SrPr4Sn15 (space group P4/mmm), temperature: 1200 by PET-OMat, by classical dynamics => mean α_L (300–1200 K) from uMLIP molecular dynamics 26.5 10⁻⁶/K
LaZn11 (space group I41/amd), temperature: 1200 by PET-MAD, by classical dynamics => mean α_L (300–1200 K) from uMLIP molecular dynamics 27.1 10⁻⁶/K
Sc6Sb5Te (space group C2/m), temperature: 1200 by PET-MAD, by classical dynamics => mean α_L (300–1200 K) from uMLIP molecular dynamics 12.7 10⁻⁶/K